Calculated properties

Crystal; Space group; System; Method; Remark; Result
TiAu2Ga; P4/mmm; -; r2SCAN; -; formation enthalpy -0.30 eV per atom
Ni7Co; R-3m; -; HSE06; -; "N(E) within ~0.2 eV of EF 0.492 states/eV per atom; spin polarisation near the Fermi level -57.36 %; maximum spin magnetic moment on a single atom 2.193 Bohr magnetons"
CoNiP; P4/nmm; -; TM; -; formation enthalpy -0.55 eV per atom
BaCa2NP; P4/mmm; -; HSE06; -; calculated minimum direct band gap 0.494 eV
CaZnO2; Pmmn; +2.4% biaxial strain in the (001) plane; vdW-DF2; -; electron effective mass m* 0.32 mₑ
ScAg2O4; I4_1/a; -; r2SCAN; -; "mass density 6.662 g/cm^3; average nearest-neighbour interatomic distance 2.086 Å; cell parameter a 5.744 Å; c lattice constant 9.811 Å; mean Ag-site bond distance (CN = 4) 2.075 Å"
AsInPbCl6; P312; on the lattice of ScInPbCl6; r2SCAN0; -; calculated bandgap 3.75 eV
BaRh3Ge2; P6/mmm; -; HSE12+SOC; doubtful; N(E) within ~0.2 eV of EF 0.213 states/eV per atom